Computed values

Q: What does DFT-r2SCAN give for a (10-10)-oriented surface of C14 Laves phase YbCd2 (slab thickness = 15.4 Å)?
A: The surface energy is 0.83 J/m².

Task: estimate the PET-OMat-S (machine-learned potential) result for a (100)-oriented surface of Pd8Cu2In (C2/m, #12) (slab thickness = 19.8 Å).
Answer: surface energy 1.52 J/m²